Calculated properties

NiO2F (110) (C2221), thickness t = 11.9 Å; PBEsol; DOS within ~0.2 eV of EF 0.463 states/eV per atom; electron spin polarization in an energy window around EF 12.13 %; maximum site-projected spin moment 0.827 Bohr magnetons
Ca2MnSbO6 (P21/m); optB88-vdW (remark: not the ground state); maximum site-projected spin moment 3.588 Bohr magnetons